platinum (Pt) (Fm-3m, cubic), phosphorus in an interstitial position, at 1 bar P2, assuming no compound formation / r2SCAN+rVV10 on rescaled r2SCAN geometries (remark: not checked against measurements; run without spin, though r2SCAN would give the crystal moments; beyond the dilute limit, so only a formal value) / log₁₀ solubility of P (P/host atomic ratio) at 100 °C 1.2 / log₁₀ solubility of P (P/host atomic ratio) at 400 °C -1.6
vanadium disilicide (VSi2) (P6_222, hexagonal), phosphorus in an interstitial position, at 1 bar P2, assuming no compound formation / RPBE on rescaled r2SCAN geometries (remark: not checked against measurements) / log₁₀ solubility of P (P/host atomic ratio) at 100 °C -49.5 / log₁₀ solubility of P (P/host atomic ratio) at 400 °C -29.9 / log₁₀ solubility of P (P/host atomic ratio) at 800 °C -20.8
wolfram (W) (Pm-3n, cubic), P trapped at a vacancy, lowest-energy W site, thermal-equilibrium vacancies, p(PH3) = p(H2) = 1 bar, no compound formed / PBEsol on rescaled r2SCAN geometries (remark: not checked against measurements) / log₁₀ solubility of P (P/host atomic ratio) at 100 °C -5.8 / log₁₀ solubility of P (P/host atomic ratio) at 400 °C -2.4